First-principles data

compound & space group & theory & result \\
\hline
CaY₂Te₄ & P2/m & r²SCAN + SOC & valence-band spin-orbit splitting Δ_SO 0.88 eV; spin splitting ΔE_VB 0.00 meV; valence-band spin-splitting constant 0.00 eV Å; conduction-band spin splitting Δ_c 0.00 meV; k-linear conduction-band spin-splitting coefficient 0.00 eV Å \\
Na₃NiF₆ & P2₁/c & r²SCAN+U & elastic tensor component C44 28.7 GPa; elastic tensor component C55 21.3 GPa; elastic tensor component C66 30.3 GPa; elastic tensor component C15 -1.6 GPa; elastic tensor component C25 -5.2 GPa; elastic tensor component C35 10.0 GPa \\